Calculated properties

crystal  symmetry  system  experiment  functional  E_vac − E_F [eV]
Al  Fm-3m  (110) surface, 17.0 Å film  work function 4.28 eV (fcc, (110) face)  PBEsol  4.07